According to DFT (r2SCAN), the (001) facet of BiCrO4F (C2/m, no. 12) (terminated by O over CrO) has a theoretical electronic band gap of the surface of 2.46 eV. At the DFT (r2SCAN) level, the (0001) facet of In2Ti5N3 (R-3m, no. 166) (terminated by Ti over N) shows a vacuum work function of 4.81 eV.